Simulation summary

Crystal & Space group & System & Functional & Density of states within about 0.2 eV of the Fermi level [states/eV per atom] \\
\hline
Sc2Rh3Ga & P-3m1 & (10-10) surface, 11.4 Å film & r2SCAN & 0.434 \\
Y2CuGa & Fm-3m & (110) surface, 4.9 Å film & r2SCAN & 0.821 \\